Calculated properties

| compound | case | functional | result |
|---|---|---|---|
| an isolated pair of neutral Sc atoms | lowest electronic state found | scalar-relativistic r2SCAN | energy of the next electron configuration found above the lowest at 0.25 Å separation 0.97 eV; energy of the next electron configuration found above the lowest at 0.3 Å separation 0.79 eV; energy of the next electron configuration found above the lowest at 0.35 Å separation 0.14 eV; energy of the next electron configuration found above the lowest at 0.7 Å separation 0.50 eV; energy of the next electron configuration found above the lowest at 0.8 Å separation 0.06 eV; energy of the next electron configuration found above the lowest at 0.9 Å separation 0.25 eV |
| free pair of neutral scandium and iridium atoms | in the lowest electronic state located | scalar-relativistic r2SCAN | energy of the next electron configuration found above the lowest at 0.7 Å separation 0.83 eV |
| an isolated pair of neutral He and B atoms | lowest electronic state found | scalar-relativistic r2SCAN | energy of the next electron configuration found above the lowest at 0.35 Å separation 0.32 eV; energy of the next electron configuration found above the lowest at 0.4 Å separation 0.49 eV; energy of the next electron configuration found above the lowest at 0.45 Å separation 0.61 eV; energy of the next electron configuration found above the lowest at 0.5 Å separation 0.68 eV; energy of the next electron configuration found above the lowest at 0.6 Å separation 0.70 eV; energy of the next electron configuration found above the lowest at 0.7 Å separation 0.61 eV |
| free pair of neutral nickel and cadmium atoms | in the lowest electronic state located | scalar-relativistic r2SCAN | energy of the next electron configuration found above the lowest at 1.2 Å separation 0.35 eV; energy of the next electron configuration found above the lowest at 1.3 Å separation 0.77 eV; energy of the next electron configuration found above the lowest at 1.4 Å separation 0.59 eV; energy of the next electron configuration found above the lowest at 1.5 Å separation 0.49 eV; energy of the next electron configuration found above the lowest at 1.6 Å separation 0.39 eV; energy of the next electron configuration found above the lowest at 1.8 Å separation 0.05 eV |
| free pair of neutral beryllium and tantalum atoms | in the lowest electronic state located | scalar-relativistic r2SCAN | energy of the next electron configuration found above the lowest at 0.15 Å separation 0.74 eV; energy of the next electron configuration found above the lowest at 0.2 Å separation 0.94 eV; energy of the next electron configuration found above the lowest at 0.25 Å separation 0.91 eV; energy of the next electron configuration found above the lowest at 0.3 Å separation 0.35 eV; energy of the next electron configuration found above the lowest at 0.35 Å separation 0.35 eV; energy of the next electron configuration found above the lowest at 1.1 Å separation 0.80 eV |
| an isolated pair of neutral Si and Hf atoms | lowest electronic state found | scalar-relativistic r2SCAN | energy of the next electron configuration found above the lowest at 0.4 Å separation 0.27 eV; energy of the next electron configuration found above the lowest at 0.45 Å separation 0.76 eV; energy of the next electron configuration found above the lowest at 0.5 Å separation 0.01 eV; energy of the next electron configuration found above the lowest at 0.8 Å separation 0.04 eV; energy of the next electron configuration found above the lowest at 0.9 Å separation 0.69 eV; energy of the next electron configuration found above the lowest at 1 Å separation 0.52 eV |
| an isolated pair of neutral Li and Be atoms | lowest electronic state found | scalar-relativistic r2SCAN | energy of the next electron configuration found above the lowest at 1.1 Å separation 0.46 eV; energy of the next electron configuration found above the lowest at 1.2 Å separation 0.11 eV; energy of the next electron configuration found above the lowest at 1.3 Å separation 0.25 eV; energy of the next electron configuration found above the lowest at 1.4 Å separation 0.58 eV; energy of the next electron configuration found above the lowest at 1.5 Å separation 0.87 eV; energy of the next electron configuration found above the lowest at 1.6 Å separation 0.63 eV |
| free pair of neutral neon and nickel atoms | in the lowest electronic state located | scalar-relativistic r2SCAN | energy of the next electron configuration found above the lowest at 1.4 Å separation 0.61 eV; energy of the next electron configuration found above the lowest at 1.5 Å separation 0.22 eV; energy of the next electron configuration found above the lowest at 1.6 Å separation 0.01 eV; energy of the next electron configuration found above the lowest at 1.8 Å separation 0.23 eV; energy of the next electron configuration found above the lowest at 2 Å separation 0.19 eV; energy of the next electron configuration found above the lowest at 2.2 Å separation 0.12 eV |
| free pair of neutral zinc and lanthanum atoms | in the lowest electronic state located | scalar-relativistic r2SCAN | energy of the next electron configuration found above the lowest at 0.9 Å separation 0.12 eV; energy of the next electron configuration found above the lowest at 1 Å separation 0.52 eV; energy of the next electron configuration found above the lowest at 1.1 Å separation 0.55 eV; energy of the next electron configuration found above the lowest at 1.2 Å separation 0.42 eV; energy of the next electron configuration found above the lowest at 1.3 Å separation 0.33 eV; energy of the next electron configuration found above the lowest at 1.4 Å separation 0.30 eV |
| an isolated pair of neutral Zr and Pd atoms | lowest electronic state found | scalar-relativistic r2SCAN | energy of the next electron configuration found above the lowest at 1.6 Å separation 0.59 eV; energy of the next electron configuration found above the lowest at 1.8 Å separation 0.54 eV; energy of the next electron configuration found above the lowest at 2 Å separation 0.50 eV; energy of the next electron configuration found above the lowest at 2.2 Å separation 0.32 eV |
| free pair of neutral manganese and gallium atoms | in the lowest electronic state located | scalar-relativistic r2SCAN | energy of the next electron configuration found above the lowest at 1.3 Å separation 0.69 eV; energy of the next electron configuration found above the lowest at 1.8 Å separation 0.95 eV; energy of the next electron configuration found above the lowest at 2 Å separation 0.46 eV; energy of the next electron configuration found above the lowest at 2.2 Å separation 0.08 eV |
| free pair of neutral potassium and silver atoms | in the lowest electronic state located | scalar-relativistic r2SCAN | energy of the next electron configuration found above the lowest at 0.35 Å separation 0.28 eV; energy of the next electron configuration found above the lowest at 0.5 Å separation 0.04 eV; energy of the next electron configuration found above the lowest at 0.6 Å separation 0.18 eV |
| an isolated pair of neutral Nb and Cd atoms | lowest electronic state found | scalar-relativistic r2SCAN | energy of the next electron configuration found above the lowest at 0.3 Å separation 0.01 eV; energy of the next electron configuration found above the lowest at 0.35 Å separation 0.25 eV; energy of the next electron configuration found above the lowest at 0.4 Å separation 0.10 eV; energy of the next electron configuration found above the lowest at 0.45 Å separation 0.05 eV; energy of the next electron configuration found above the lowest at 0.6 Å separation 0.48 eV; energy of the next electron configuration found above the lowest at 0.7 Å separation 0.04 eV |
| free pair of neutral lutetium and bismuth atoms | in the lowest electronic state located | scalar-relativistic r2SCAN | energy of the next electron configuration found above the lowest at 2.4 Å separation 0.63 eV; energy of the next electron configuration found above the lowest at 2.6 Å separation 0.20 eV |
| free pair of neutral copper and selenium atoms | in the lowest electronic state located | scalar-relativistic r2SCAN | energy of the next electron configuration found above the lowest at 1.3 Å separation 0.84 eV |
| free pair of neutral nitrogen and oxygen atoms | in the lowest electronic state located | scalar-relativistic r2SCAN | energy of the next electron configuration found above the lowest at 0.3 Å separation 0.01 eV; energy of the next electron configuration found above the lowest at 0.35 Å separation 0.41 eV; energy of the next electron configuration found above the lowest at 0.4 Å separation 0.53 eV; energy of the next electron configuration found above the lowest at 0.45 Å separation 0.55 eV; energy of the next electron configuration found above the lowest at 0.5 Å separation 0.55 eV; energy of the next electron configuration found above the lowest at 0.6 Å separation 0.55 eV |
| free pair of neutral beryllium and sodium atoms | in the lowest electronic state located | scalar-relativistic r2SCAN | energy of the next electron configuration found above the lowest at 0.25 Å separation 0.95 eV; energy of the next electron configuration found above the lowest at 0.3 Å separation 0.97 eV; energy of the next electron configuration found above the lowest at 0.35 Å separation 0.54 eV; energy of the next electron configuration found above the lowest at 0.4 Å separation 0.75 eV; energy of the next electron configuration found above the lowest at 0.45 Å separation 0.61 eV; energy of the next electron configuration found above the lowest at 0.5 Å separation 0.48 eV |
| free pair of neutral bromine and bismuth atoms | in the lowest electronic state located | scalar-relativistic r2SCAN | energy of the next electron configuration found above the lowest at 0.35 Å separation 0.62 eV; energy of the next electron configuration found above the lowest at 0.4 Å separation 0.16 eV; energy of the next electron configuration found above the lowest at 0.45 Å separation 0.56 eV; energy of the next electron configuration found above the lowest at 0.5 Å separation 0.49 eV; energy of the next electron configuration found above the lowest at 0.6 Å separation 0.45 eV; energy of the next electron configuration found above the lowest at 0.7 Å separation 0.98 eV |
| free pair of neutral lanthanum and iridium atoms | in the lowest electronic state located | scalar-relativistic r2SCAN | energy of the next electron configuration found above the lowest at 0.4 Å separation 0.02 eV; energy of the next electron configuration found above the lowest at 0.45 Å separation 0.89 eV; energy of the next electron configuration found above the lowest at 0.5 Å separation 0.01 eV; energy of the next electron configuration found above the lowest at 0.7 Å separation 0.78 eV; energy of the next electron configuration found above the lowest at 0.8 Å separation 0.28 eV; energy of the next electron configuration found above the lowest at 0.9 Å separation 0.32 eV |
| free pair of neutral strontium and barium atoms | in the lowest electronic state located | scalar-relativistic r2SCAN | energy of the next electron configuration found above the lowest at 2 Å separation 0.34 eV; energy of the next electron configuration found above the lowest at 2.2 Å separation 0.64 eV; energy of the next electron configuration found above the lowest at 2.4 Å separation 0.67 eV; energy of the next electron configuration found above the lowest at 2.6 Å separation 0.51 eV; energy of the next electron configuration found above the lowest at 2.8 Å separation 0.45 eV; energy of the next electron configuration found above the lowest at 3 Å separation 0.43 eV |
| free pair of neutral nickel and cesium atoms | in the lowest electronic state located | scalar-relativistic r2SCAN | energy of the next electron configuration found above the lowest at 2.2 Å separation 0.43 eV |
| free pair of neutral krypton and lanthanum atoms | in the lowest electronic state located | scalar-relativistic r2SCAN | energy of the next electron configuration found above the lowest at 0.35 Å separation 0.72 eV; energy of the next electron configuration found above the lowest at 0.45 Å separation 0.45 eV; energy of the next electron configuration found above the lowest at 0.5 Å separation 0.58 eV; energy of the next electron configuration found above the lowest at 0.6 Å separation 0.88 eV; energy of the next electron configuration found above the lowest at 0.7 Å separation 0.39 eV; energy of the next electron configuration found above the lowest at 1 Å separation 0.75 eV |
| free pair of neutral zirconium and technetium atoms | in the lowest electronic state located | scalar-relativistic r2SCAN | energy of the next electron configuration found above the lowest at 0.3 Å separation 0.69 eV; energy of the next electron configuration found above the lowest at 0.4 Å separation 0.76 eV; energy of the next electron configuration found above the lowest at 0.45 Å separation 0.11 eV; energy of the next electron configuration found above the lowest at 0.5 Å separation 0.71 eV; energy of the next electron configuration found above the lowest at 0.6 Å separation 0.61 eV; energy of the next electron configuration found above the lowest at 0.7 Å separation 0.54 eV |
| free pair of neutral fluorine and molybdenum atoms | in the lowest electronic state located | scalar-relativistic r2SCAN | energy of the next electron configuration found above the lowest at 0.5 Å separation 0.30 eV; energy of the next electron configuration found above the lowest at 0.6 Å separation 0.77 eV; energy of the next electron configuration found above the lowest at 0.9 Å separation 0.92 eV; energy of the next electron configuration found above the lowest at 1 Å separation 0.30 eV; energy of the next electron configuration found above the lowest at 1.1 Å separation 0.18 eV; energy of the next electron configuration found above the lowest at 1.2 Å separation 0.48 eV |
| an isolated pair of neutral Mo and Te atoms | lowest electronic state found | scalar-relativistic r2SCAN | energy of the next electron configuration found above the lowest at 2.2 Å separation 0.89 eV |
| free pair of neutral titanium and barium atoms | in the lowest electronic state located | scalar-relativistic r2SCAN | energy of the next electron configuration found above the lowest at 1.2 Å separation 0.17 eV; energy of the next electron configuration found above the lowest at 1.3 Å separation 0.33 eV; energy of the next electron configuration found above the lowest at 1.4 Å separation 0.92 eV; energy of the next electron configuration found above the lowest at 1.5 Å separation 0.72 eV; energy of the next electron configuration found above the lowest at 1.6 Å separation 0.56 eV; energy of the next electron configuration found above the lowest at 1.8 Å separation 0.32 eV |
| free pair of neutral krypton and indium atoms | in the lowest electronic state located | scalar-relativistic r2SCAN | energy of the next electron configuration found above the lowest at 0.3 Å separation 0.75 eV; energy of the next electron configuration found above the lowest at 0.35 Å separation 0.34 eV; energy of the next electron configuration found above the lowest at 0.45 Å separation 0.46 eV; energy of the next electron configuration found above the lowest at 0.5 Å separation 0.86 eV; energy of the next electron configuration found above the lowest at 0.6 Å separation 0.04 eV; energy of the next electron configuration found above the lowest at 0.7 Å separation 0.32 eV |
| an isolated pair of neutral Mo and Pb atoms | lowest electronic state found | scalar-relativistic r2SCAN | energy of the next electron configuration found above the lowest at 2.2 Å separation 0.55 eV; energy of the next electron configuration found above the lowest at 2.4 Å separation 0.09 eV; energy of the next electron configuration found above the lowest at 2.6 Å separation 0.19 eV |
| an isolated pair of neutral Be and Zr atoms | lowest electronic state found | scalar-relativistic r2SCAN | energy of the next electron configuration found above the lowest at 0.4 Å separation 0.20 eV; energy of the next electron configuration found above the lowest at 0.45 Å separation 0.37 eV; energy of the next electron configuration found above the lowest at 0.5 Å separation 0.93 eV; energy of the next electron configuration found above the lowest at 1.5 Å separation 0.58 eV; energy of the next electron configuration found above the lowest at 1.6 Å separation 0.27 eV; energy of the next electron configuration found above the lowest at 1.8 Å separation 0.17 eV |
| free pair of neutral gallium and molybdenum atoms | in the lowest electronic state located | scalar-relativistic r2SCAN | energy of the next electron configuration found above the lowest at 1 Å separation 0.84 eV; energy of the next electron configuration found above the lowest at 1.2 Å separation 0.34 eV; energy of the next electron configuration found above the lowest at 1.3 Å separation 0.44 eV; energy of the next electron configuration found above the lowest at 1.8 Å separation 0.25 eV; energy of the next electron configuration found above the lowest at 2 Å separation 0.45 eV; energy of the next electron configuration found above the lowest at 2.2 Å separation 0.39 eV |
| free pair of neutral potassium and niobium atoms | in the lowest electronic state located | scalar-relativistic r2SCAN | energy of the next electron configuration found above the lowest at 1.3 Å separation 1 eV; energy of the next electron configuration found above the lowest at 1.8 Å separation 0.46 eV; energy of the next electron configuration found above the lowest at 2 Å separation 0.07 eV; energy of the next electron configuration found above the lowest at 2.2 Å separation 0.47 eV; energy of the next electron configuration found above the lowest at 2.4 Å separation 0.54 eV; energy of the next electron configuration found above the lowest at 2.6 Å separation 0.40 eV |
| an isolated pair of neutral Be and Ca atoms | lowest electronic state found | scalar-relativistic r2SCAN | energy of the next electron configuration found above the lowest at 1.6 Å separation 0.68 eV; energy of the next electron configuration found above the lowest at 1.8 Å separation 0.72 eV; energy of the next electron configuration found above the lowest at 2 Å separation 0.22 eV; energy of the next electron configuration found above the lowest at 2.2 Å separation 0.29 eV; energy of the next electron configuration found above the lowest at 2.4 Å separation 0.49 eV; energy of the next electron configuration found above the lowest at 2.6 Å separation 0.08 eV |